HSE06 ΔSCF on r2SCAN+rVV10 geometries run on hydroxylated (-111) surface of monoclinic HfO2 (2.3 terminal OH/nm², 2.3 bridging OH/nm², 2.3 H2O/nm²), surface Hf atom (bonded to 6 O, and to O of the adsorbate; 2.0 Å below the adsorbate-free surface's top heavy atom) beside intact adsorbed EtOH, θ = 0.76 nm⁻² (remark: its lab check passed, but had no case like this; its calibration, in a metal, may not carry over; less sure for a transition metal in a compound) finished: Hf 4f7/2 core-level binding energy (CLBE, from the surface's pre-adsorption vacuum level, aligned to one measured peak) = 21.11 eV